bismuth gold oxide BiAuO2 in R-3m, rhombohedral
functional: r2SCAN
V_zz(Bi): 25.7 ×10²¹ V/m²
Bi-site field-gradient asymmetry parameter: 0.00
unsigned quadrupole coupling constant (QCC) of Bi: 263 MHz
highest ν_NQR(Bi): 43.8 MHz
V_zz(O): 5.94 ×10²¹ V/m²
O-site field-gradient asymmetry parameter: 0.00

Sc2MoGa5 intermetallic in I4mm, tetragonal
functional: r2SCAN
V_zz(Sc): 3.15 ×10²¹ V/m²
Sc-site field-gradient asymmetry parameter: 0.73
unsigned quadrupole coupling constant (QCC) of Sc: 16.8 MHz
highest ν_NQR(Sc): 3.39 MHz
V_zz(Mo): 5.11 ×10²¹ V/m²
Mo-site field-gradient asymmetry parameter: 0.00